- AlWMn<sub>2</sub> (Fm-3m, no. 225): r²SCAN imaginary part of the dielectric constant due to interband transitions at 0.5 eV 21, imaginary part of the dielectric constant due to interband transitions at 0.75 eV 25, imaginary part of the dielectric constant due to interband transitions at 1 eV 24, imaginary part of the dielectric constant due to interband transitions at 1.25 eV 25, imaginary part of the dielectric constant due to interband transitions at 1.5 eV 21, imaginary part of the dielectric constant due to interband transitions at 2 eV 19
- Ca2Pt2Si (Fdd2): r²SCAN imaginary part of the dielectric constant due to interband transitions at 3 eV 7.0, imaginary part of the dielectric constant due to interband transitions at 5 eV 6.1
- VSiTe (P4/nmm, no. 129): r²SCAN+rVV10 imaginary part of the dielectric constant due to interband transitions at 0.5 eV 19, imaginary part of the dielectric constant due to interband transitions at 0.75 eV 8.8, imaginary part of the dielectric constant due to interband transitions at 1 eV 8.8, imaginary part of the dielectric constant due to interband transitions at 1.25 eV 14, imaginary part of the dielectric constant due to interband transitions at 1.5 eV 18, imaginary part of the dielectric constant due to interband transitions at 2 eV 15
- SnTaHf (I4/mmm, no. 139): r²SCAN imaginary part of the dielectric constant due to interband transitions at 3 eV 14, imaginary part of the dielectric constant due to interband transitions at 5 eV 11
- AlPt<sub>2</sub>CaGe (P4/nmm, no. 129): r²SCAN imaginary part of the dielectric constant due to interband transitions at 3 eV 6.4, imaginary part of the dielectric constant due to interband transitions at 5 eV 6.8
- RhScBa<sub>2</sub>O<sub>6</sub> (Fm-3m, no. 225): r²SCAN imaginary part of the dielectric constant due to interband transitions at 0.5 eV 2.1, imaginary part of the dielectric constant due to interband transitions at 0.75 eV 0.33, imaginary part of the dielectric constant due to interband transitions at 1 eV 0.42, imaginary part of the dielectric constant due to interband transitions at 1.25 eV 2.4, imaginary part of the dielectric constant due to interband transitions at 1.5 eV 3.9, imaginary part of the dielectric constant due to interband transitions at 2 eV 3.9
- ZnPtTi<sub>2</sub> (I4/mmm, no. 139): r²SCAN imaginary part of the dielectric constant due to interband transitions at 0.5 eV 59, imaginary part of the dielectric constant due to interband transitions at 0.75 eV 52, imaginary part of the dielectric constant due to interband transitions at 1 eV 33, imaginary part of the dielectric constant due to interband transitions at 1.25 eV 25, imaginary part of the dielectric constant due to interband transitions at 1.5 eV 19, imaginary part of the dielectric constant due to interband transitions at 2 eV 13
- Sr2CaN (Immm): r²SCAN+rVV10 imaginary part of the dielectric constant due to interband transitions at 3 eV 4.2, imaginary part of the dielectric constant due to interband transitions at 5 eV 2.5
- C14 Zn<sub>2</sub>Ti (P6<sub>3</sub>/mmc, no. 194): r²SCAN imaginary part of the dielectric constant due to interband transitions at 3 eV 10, imaginary part of the dielectric constant due to interband transitions at 5 eV 12
- Ga<sub>2</sub>Ag<sub>7</sub>Mg<sub>3</sub> (I4/mmm, no. 139): r²SCAN imaginary part of the dielectric constant due to interband transitions at 0.5 eV 53, imaginary part of the dielectric constant due to interband transitions at 0.75 eV 54, imaginary part of the dielectric constant due to interband transitions at 1 eV 22, imaginary part of the dielectric constant due to interband transitions at 1.25 eV 9.1, imaginary part of the dielectric constant due to interband transitions at 1.5 eV 9.0, imaginary part of the dielectric constant due to interband transitions at 2 eV 13
- CoPd2S4 (Imma): r²SCAN imaginary part of the dielectric constant due to interband transitions at 3 eV 13, imaginary part of the dielectric constant due to interband transitions at 5 eV 3.5
- MgY<sub>3</sub>La<sub>4</sub> (P4/mmm, no. 123): r²SCAN imaginary part of the dielectric constant due to interband transitions at 3 eV 9.5, imaginary part of the dielectric constant due to interband transitions at 5 eV 3.2
- Sc3IrGa3 (C2/m): r²SCAN imaginary part of the dielectric constant due to interband transitions at 0.5 eV 53, imaginary part of the dielectric constant due to interband transitions at 0.75 eV 40, imaginary part of the dielectric constant due to interband transitions at 1 eV 35, imaginary part of the dielectric constant due to interband transitions at 1.25 eV 30, imaginary part of the dielectric constant due to interband transitions at 1.5 eV 23, imaginary part of the dielectric constant due to interband transitions at 2 eV 16
- Rh<sub>3</sub>Zr<sub>3</sub>Mg<sub>2</sub> (P6<sub>3</sub>/mcm, no. 193): r²SCAN imaginary part of the dielectric constant due to interband transitions at 0.5 eV 85, imaginary part of the dielectric constant due to interband transitions at 0.75 eV 58, imaginary part of the dielectric constant due to interband transitions at 1 eV 35, imaginary part of the dielectric constant due to interband transitions at 1.25 eV 38, imaginary part of the dielectric constant due to interband transitions at 1.5 eV 26, imaginary part of the dielectric constant due to interband transitions at 2 eV 23
- RhZn4 (I4/m): r²SCAN imaginary part of the dielectric constant due to interband transitions at 3 eV 14, imaginary part of the dielectric constant due to interband transitions at 5 eV 7.9
- AlGa<sub>6</sub> (P4/mmm, no. 123): r²SCAN imaginary part of the dielectric constant due to interband transitions at 0.5 eV 151, imaginary part of the dielectric constant due to interband transitions at 0.75 eV 103, imaginary part of the dielectric constant due to interband transitions at 1 eV 89, imaginary part of the dielectric constant due to interband transitions at 1.25 eV 82, imaginary part of the dielectric constant due to interband transitions at 1.5 eV 75, imaginary part of the dielectric constant due to interband transitions at 2 eV 28
- Ir<sub>3</sub>NiY<sub>2</sub> (R-3m, no. 166): r²SCAN imaginary part of the dielectric constant due to interband transitions at 0.5 eV 90, imaginary part of the dielectric constant due to interband transitions at 0.75 eV 69, imaginary part of the dielectric constant due to interband transitions at 1 eV 50, imaginary part of the dielectric constant due to interband transitions at 1.25 eV 41, imaginary part of the dielectric constant due to interband transitions at 1.5 eV 37, imaginary part of the dielectric constant due to interband transitions at 2 eV 21
- HfNb4Sb4 (I4/m): r²SCAN imaginary part of the dielectric constant due to interband transitions at 3 eV 15, imaginary part of the dielectric constant due to interband transitions at 5 eV 11
- Pt<sub>4</sub>Rh<sub>2</sub>W (C2/m, no. 12): r²SCAN imaginary part of the dielectric constant due to interband transitions at 3 eV 21, imaginary part of the dielectric constant due to interband transitions at 5 eV 6.5
- Zn<sub>3</sub>Pd<sub>4</sub> (R-3, no. 148): r²SCAN imaginary part of the dielectric constant due to interband transitions at 3 eV 9.2, imaginary part of the dielectric constant due to interband transitions at 5 eV 5.9
- Pt<sub>3</sub>Ni<sub>4</sub>Ti (I4/mmm, no. 139): r²SCAN imaginary part of the dielectric constant due to interband transitions at 3 eV 17, imaginary part of the dielectric constant due to interband transitions at 5 eV 5.7
- CoTeS (P3m1, no. 156): r²SCAN+rVV10 imaginary part of the dielectric constant due to interband transitions at 0.5 eV 23, imaginary part of the dielectric constant due to interband transitions at 0.75 eV 26, imaginary part of the dielectric constant due to interband transitions at 1 eV 29, imaginary part of the dielectric constant due to interband transitions at 1.25 eV 22, imaginary part of the dielectric constant due to interband transitions at 1.5 eV 11, imaginary part of the dielectric constant due to interband transitions at 2 eV 20
- BaSrGa2Ge2 (P63/mmc): r²SCAN imaginary part of the dielectric constant due to interband transitions at 3 eV 14, imaginary part of the dielectric constant due to interband transitions at 5 eV 6.4
- La4CSb2 (I4/mmm): r²SCAN+rVV10 imaginary part of the dielectric constant due to interband transitions at 3 eV 8.8, imaginary part of the dielectric constant due to interband transitions at 5 eV 9.8
- Au<sub>6</sub>Ba<sub>2</sub>Si<sub>3</sub> (P-62m, no. 189): r²SCAN imaginary part of the dielectric constant due to interband transitions at 3 eV 9.4, imaginary part of the dielectric constant due to interband transitions at 5 eV 5.8
- RhSi<sub>4</sub> (P3<sub>1</sub>21, no. 152): r²SCAN imaginary part of the dielectric constant due to interband transitions at 0.5 eV 32, imaginary part of the dielectric constant due to interband transitions at 0.75 eV 29, imaginary part of the dielectric constant due to interband transitions at 1 eV 18, imaginary part of the dielectric constant due to interband transitions at 1.25 eV 20, imaginary part of the dielectric constant due to interband transitions at 1.5 eV 18, imaginary part of the dielectric constant due to interband transitions at 2 eV 23
- Au<sub>3</sub>Cu<sub>2</sub>Pd<sub>7</sub> (Fmmm, no. 69): r²SCAN imaginary part of the dielectric constant due to interband transitions at 0.5 eV 71, imaginary part of the dielectric constant due to interband transitions at 0.75 eV 44, imaginary part of the dielectric constant due to interband transitions at 1 eV 34, imaginary part of the dielectric constant due to interband transitions at 1.25 eV 28, imaginary part of the dielectric constant due to interband transitions at 1.5 eV 23, imaginary part of the dielectric constant due to interband transitions at 2 eV 16
- RhY<sub>3</sub>C<sub>4</sub> (Immm, no. 71): r²SCAN imaginary part of the dielectric constant due to interband transitions at 3 eV 10, imaginary part of the dielectric constant due to interband transitions at 5 eV 7.7
- Ga<sub>2</sub>Ir<sub>4</sub>FeMg (P4/mmm, no. 123): r²SCAN imaginary part of the dielectric constant due to interband transitions at 0.5 eV 8.9, imaginary part of the dielectric constant due to interband transitions at 0.75 eV 16, imaginary part of the dielectric constant due to interband transitions at 1 eV 21, imaginary part of the dielectric constant due to interband transitions at 1.25 eV 22, imaginary part of the dielectric constant due to interband transitions at 1.5 eV 23, imaginary part of the dielectric constant due to interband transitions at 2 eV 21
- IrRhCo<sub>2</sub> (I-4m2, no. 119): r²SCAN imaginary part of the dielectric constant due to interband transitions at 0.5 eV 118, imaginary part of the dielectric constant due to interband transitions at 0.75 eV 77, imaginary part of the dielectric constant due to interband transitions at 1 eV 57, imaginary part of the dielectric constant due to interband transitions at 1.25 eV 49, imaginary part of the dielectric constant due to interband transitions at 1.5 eV 45, imaginary part of the dielectric constant due to interband transitions at 2 eV 45
- MoTa<sub>8</sub> (I4/mmm, no. 139): r²SCAN imaginary part of the dielectric constant due to interband transitions at 3 eV 17, imaginary part of the dielectric constant due to interband transitions at 5 eV 14
- SrPt2Zn2 (I4/mmm): r²SCAN imaginary part of the dielectric constant due to interband transitions at 3 eV 7.2, imaginary part of the dielectric constant due to interband transitions at 5 eV 5.2